Calculated properties

## amorphous HfO$_{2}$ with 6.7×10¹⁴ OH/cm², reaction [C6H6N]* + Hf(OiPr)4 → OiPr* + [C6H6N]Hf(OiPr)3 (Hf(OiPr)4 = tetraisopropoxohafnium) at a full inhibitor layer of aniline (bound by aniline + OH* → C6H6N* + H2O; 4.2 per nm²), 10 Pa gas pressure, 1.19 nm² cell
transition-state theory on r2SCAN+rVV10 results
remark: not checked against measurements; from a constrained structure, not a true saddle; one patch of a glass that a learned potential made; with estimated vibrations
lg(k$_{rev}$/s⁻¹), T = 250 °C: 3.4
log10 of the reaction probability at 250 °C: -15.0

## amorphous MoO3 with 4.1 OH per nm² (a model of molybdenum's native oxide), carrying the product of O-H* + Mo(NtBu)2(NMe2)2 → O-Mo(NtBu)2(NMe2)* + HNMe2, H2 adsorbed, 10 Pa gas pressure, 1.46 nm² cell
transition-state theory on rev-vdW-DF2//r2SCAN+rVV10 results
remark: not checked against measurements; one patch of a glass that a learned potential made
log10(equilibrium coverage) of the molecularly adsorbed species at 250 °C, as a fraction of sites and with reactions neglected: -7.7

## distorted bare cubic TaN(100) surface, reaction MoO2(acac)2 → C10H13MoO6* + H* (by C-H scission, with the H going to the surface's N; MoO2(acac)2 = bis(acetylacetonato)dioxomolybdenum), supercell area of 1.54 nm²
optB88-vdW//r2SCAN+rVV10 results
remark: not checked against measurements; a structure isn't fully relaxed; its electronic state is in doubt; other bonds change too; the ideal slab's distortion is peculiar to this cell
energy change of reaction from isolated reactants to adsorbed products: -7.03 eV

## hydroxylated monoclinic ZrO2(-111), with 4.5 bridging OH per nm², carrying the product of O-H* + Mo(NMe2)4 → O-Mo(NMe2)3* + HNMe2, reaction Mo(NMe2)3* + H2 → MoH(NMe2)2* + HNMe2 (with further changes of bonds), 1.33 nm² cell, gas at 10 Pa
transition-state theory on r2SCAN+rVV10 results
remark: not checked against measurements; a barrierless path may exist; a bond of the adsorbed molecule is much longer than in the gas; includes a rearrangement of the surface; the precursor's own reaction is doubtful
Arrhenius activation energy E$_{a}$ with the adsorbed state as initial state, T = 250 °C: 0.93 eV
log10 A (s⁻¹), reaction from the adsorbed state, 250 °C: 13.1
log10 k$_{fwd}$ (k$_{fwd}$ in s⁻¹, adsorbed reactant) at 250 °C: 4.2

## amorphous InGaZnO$_{4}$ with 6.9×10¹⁴ OH/cm², reaction O-H* + Hf(OtBu)4 → O-Hf(OtBu)3* + tBuOH (Hf(OtBu)4 = tetrakis(tert-butoxo)hafnium), 10 Pa gas pressure, 2.33 nm² cell
transition-state theory on rev-vdW-DF2//r2SCAN+rVV10 results
remark: this method missed its lab check on sticking probabilities; includes a rearrangement of the surface; one patch of a glass that a learned potential made; the adsorbed molecule has a nearly broken bond; the slab has a lower form
log10 of the net rate per site in s⁻¹ at 150 °C, for this reaction in the absence of competing ones: 4.1
log10 of the net rate per site in s⁻¹ at 250 °C, for this reaction in the absence of competing ones: 4.0
log10 of the net rate per site in s⁻¹ at 350 °C, for this reaction in the absence of competing ones: 4.0
log10 of the net rate per site in s⁻¹ at 450 °C, for this reaction in the absence of competing ones: 4.0

## pristine Co(0001), reaction CoCp(CO)2 → Co(C5H5)(CO)* + CO* (CoCp(CO)2 = dicarbonyl(cyclopentadienyl)cobalt) at a full inhibitor layer of aniline (bound by aniline → C6H6N* + ½ H2; 2.0 per nm²), less one molecule per cell,, supercell area of 1.47 nm²
optB88-vdW//r2SCAN+rVV10 results
remark: not checked against measurements; from a constrained structure, not a true saddle
E$_{TS}$ − E(separated reactants): -2.65 eV
activation barrier from the adsorbed state: 0.02 eV
ΔE‡ shift of the TS level by the inhibitor (inhibited − uninhibited, best site on each): -0.32 eV

## amorphous SiO$_{2}$ with 4.1 × 10¹⁴ F atoms/cm², reaction F* + Hf(MeCp)2Me(OMe) → OMe* + Hf(MeCp)2MeF (Hf(MeCp)2Me(OMe) = methoxo(methyl)bis(methylcyclopentadienyl)hafnium), supercell area of 1.45 nm²
HSE06-D3(BJ)//r2SCAN+rVV10 results
remark: not checked against measurements; one patch of a glass that a learned potential made; the slab has a lower form
energy change of reaction from isolated reactants to adsorbed products: -0.98 eV
ΔE$_{rxn}$ (separated reactants → separated products): -0.25 eV
desorption energy of the gaseous by-product: 0.73 eV

## clean TiN(100) surface, reaction [C6H5N]H* + MoO2(acac)2 → [C6H5N]MoO2(acac)* + Hacac (MoO2(acac)2 = bis(acetylacetonato)dioxomolybdenum) at a full inhibitor layer of aniline (bound by aniline → C6H6N* + ½ H2; 4.5 per nm²), less one molecule per cell,, 10 Pa gas pressure, 1.78 nm² cell
transition-state theory on optB88-vdW//r2SCAN+rVV10 results
remark: not checked against measurements; from a constrained structure, not a true saddle; its electronic state is in doubt; the top may be a constrained point on the way into the layer; with estimated vibrations
Arrhenius activation energy E$_{a}$ with the adsorbed state as initial state, T = 250 °C: 0.61 eV
log10 k$_{fwd}$ (k$_{fwd}$ in s⁻¹, adsorbed reactant) at 250 °C: 6.2
lg(k$_{rev}$/s⁻¹), T = 250 °C: 11.0
log10 of the reaction probability at 250 °C: -2.6

## Si$_{0.5}$Ge$_{0.5}$(100) with OH on each dimer's Si and H on its Ge, on alternate sides of the row, reaction Mo(CO)6 → Mo(CO)5* + CO, supercell area of 1.22 nm²
r2SCAN+rVV10 results
remark: this method missed its lab check on barriers; one random arrangement of the alloy
activation barrier from the adsorbed state: 1.28 eV
E$_{TS}$ − E(separated reactants): 0.67 eV

## amorphous Al$_{2}$O$_{3}$ with 7.2×10¹⁴ OH/cm², reaction [C6H6N]* + ZnEt2 → Et* + [C6H6N]ZnEt (ZnEt2 = diethylzinc) at a full inhibitor layer of aniline (bound by aniline + OH* → C6H6N* + H2O; 4.5 per nm²), supercell area of 1.11 nm²
r2SCAN+rVV10 results
remark: one patch of a glass that a learned potential made; the slab has a lower form
Bader net atomic charge of the reacting Al at the saddle point: 2.53 e
Bader net atomic charge of the reacting N at the saddle point: -1.43 e
Bader net atomic charge of the reacting Zn at the saddle point: 0.94 e
Bader net atomic charge of the reacting C at the saddle point: -0.70 e

## Mo(110), with half a layer of O in threefold hollows (2×1), reaction [C6H5N]H* + Hf(NMe2)4 → [C6H5N]Hf(NMe2)3* + HNMe2 (Hf(NMe2)4 = tetrakis(dimethylamido)hafnium) at a full inhibitor layer of aniline (bound by aniline → C6H6N* + ½ H2; 3.9 per nm²), less one molecule per cell,, 1.82 nm² cell
rev-vdW-DF2//r2SCAN+rVV10 results
remark: not checked against measurements
energy change of reaction from isolated reactants to adsorbed products: 0.96 eV
ΔE$_{rxn}$ (separated reactants → separated products): 1.12 eV

## bare Ru(0001), reaction C7H18NSi* → CH2* + C6H16NSi* at a full inhibitor layer of (diethylamino)trimethylsilane (bound by SiMe3(NEt2) → SiC7H18N* + ½ H2; 1.9 per nm²), 1.57 nm² cell
RPBE//r2SCAN+rVV10 results
remark: r2SCAN+rVV10 missed its lab check on layers' densities and losses; the products may lie far above their lowest places
reaction energy to the adsorbed products: 0.37 eV

## pristine Cu(111), H2O adsorbed on a full inhibitor layer of (dimethylamino)dimethyl(octyl)silane (bound by SiMe2(nOct)(NMe2) → SiC12H28N* + ½ H2; 1.3 per nm²), supercell area of 1.48 nm²
r2SCAN+rVV10 results
remark: this method missed its lab check on layers' densities and losses
molecular ΔE$_{ads}$ (negative for binding): -0.39 eV

## pristine W(110), reaction MoF6 → MoF5* + F* at a full inhibitor layer of ethanol (bound by EtOH → C2H5O* + ½ H2; 6.7 per nm²), less one molecule per cell,, supercell area of 1.48 nm²
rev-vdW-DF2//r2SCAN+rVV10 results
remark: not checked against measurements; the inhibitors move aside, over an unknown barrier; the reference layer relaxed to a lower form
energy change of reaction from isolated reactants to adsorbed products: -1.65 eV

## AlN(0001), with NH2 on three in four of the top Al atoms and NH3 on the rest, carrying the product of Ru(chd)(CO)3 → Ru(chd)(CO)2* + CO, reaction Ru(chd)(CO)2* + H2 → Ru(chd)(CO)2(H2) (which leaves the surface), supercell area of 1.00 nm²
r2SCAN+rVV10 results
remark: not checked against measurements; the polar slab has an unscreened field; the surface rearranged as it relaxed
ΔE$_{rxn}$ (separated reactants → separated products): -0.42 eV

## NH$_{2}$/H-terminated Si(100)-(2×1) (one of each per dimer, all NH$_{2}$ on the same side of the dimer row), reaction N-H* + Hf(MeCp)2Me(OMe) → N-Hf(MeCp)2Me* + MeOH (Hf(MeCp)2Me(OMe) = methoxo(methyl)bis(methylcyclopentadienyl)hafnium), 10 Pa gas pressure, 1.18 nm² cell
transition-state theory on rev-vdW-DF2//r2SCAN+rVV10 results
remark: this method missed its lab check on sticking probabilities; a lower path may exist; crowded by its periodic images; with estimated vibrations
log10 k$_{fwd}$ (k$_{fwd}$ in s⁻¹, adsorbed reactant) at 250 °C: 1.2

## bare CoSi2(111), ending in a Si-Co-Si trilayer, tetrakis(dimethylamido)hafnium adsorbed on a full inhibitor layer of (dimethylamino)trimethylsilane (bound by SiMe3(NMe2) → SiC5H14N* + H*; 2.7 per nm²), less one molecule per cell,, 1.10 nm² cell, gas at 10 Pa
transition-state theory on rev-vdW-DF2//r2SCAN+rVV10 results
remark: not checked against measurements; with estimated vibrations
log10(equilibrium coverage) of the molecularly adsorbed species at 250 °C, as a fraction of sites and with reactions neglected: -5.6

## a-Si$_{3}$N$_{4}$ with 4.3 NH$_{2}$/nm² and 4.3 NH/nm², reaction [C5H7O2]* + Mo(C6H6)2 → [C5H7O2]Mo(C6H6)* + C6H6 at a full inhibitor layer of acetylacetone (enol) (bound by Hacac + NH2* → C5H7O2* + NH3; 3.4 per nm²), supercell area of 1.16 nm²
r2SCAN+rVV10 results
remark: not checked against measurements; from a constrained structure, not a true saddle; its edge-sharing tetrahedra may be unusually reactive; one patch of a glass that a learned potential made; the slab has a lower form; the top may be a constrained point on the way into the layer
activation barrier from the adsorbed state: 1.71 eV

## wurtzite CoO(0001) with 5.7 bridging OH per nm² (a model of cobalt's native oxide), reaction O-H* + HfCp(NMe2)3 → O-Hf(NMe2)3* + CpH (HfCp(NMe2)3 = (cyclopentadienyl)tris(dimethylamido)hafnium), 1.40 nm² cell, gas at 10 Pa
transition-state theory on optB88-vdW//r2SCAN+rVV10 results
remark: r2SCAN+rVV10 missed its lab check on sticking probabilities; a higher saddle may lie on the way; a lower path may exist; includes a rearrangement of the surface; this method nearly closes the oxide's gap; with estimated vibrations
log10 of the net rate per site in s⁻¹ at 150 °C, for this reaction in the absence of competing ones: 2.7
log10 of the net rate per site in s⁻¹ at 250 °C, for this reaction in the absence of competing ones: 1.0
log10 of the net rate per site in s⁻¹ at 350 °C, for this reaction in the absence of competing ones: -0.2
log10 of the net rate per site in s⁻¹ at 450 °C, for this reaction in the absence of competing ones: -1.0

## bare Cu(111) vs. amorphous Si$_{3}$N$_{4}$ (4.3 nm⁻² NH$_{2}$, 4.3 nm⁻² NH), initial uptake of tris(acetylacetonato)rhodium with no inhibitor, partial pressure of the precursor: 10 Pa
transition-state theory on rev-vdW-DF2//r2SCAN+rVV10 (no better than guessing on published processes) results
remark: this method missed its lab check on sticking probabilities; first steps on ideal surfaces, not a film's selectivity; one patch of a glass that a learned potential made; the slab has a lower form; this approach missed its lab check on selectivity; uptake on Cu(111) may be too high; uptake on Si3N4 may be too low
log10 of the relative uptake rate on Cu(111) versus Si$_{3}$N$_{4}$ at 150 °C: 5.6
log10 of the relative uptake rate on Cu(111) versus Si$_{3}$N$_{4}$ at 250 °C: 4.5
log10 of the relative uptake rate on Cu(111) versus Si$_{3}$N$_{4}$ at 350 °C: 3.8

## GaN(0001), with OH on three in four of the top Ga atoms and H2O on the rest, reaction O-H* + RuO4 → O-RuO3(OH)*, 1.05 nm² cell, gas at 10 Pa
transition-state theory on HSE06-D3(BJ)//r2SCAN+rVV10 results
remark: r2SCAN+rVV10 missed its lab check on sticking probabilities; a higher saddle may lie on the way; a lower path may exist; its electronic state is in doubt; other bonds change too; the polar slab has an unscreened field; the slab has a lower form
Arrhenius activation energy E$_{a}$ with the adsorbed state as initial state, T = 250 °C: 1.00 eV
log10 k$_{fwd}$ (k$_{fwd}$ in s⁻¹, adsorbed reactant) at 250 °C: 1.1
lg(k$_{rev}$/s⁻¹), T = 250 °C: 10.7
log10 of forward reaction events per site per second at 250 °C, disregarding the reverse reaction: -6.8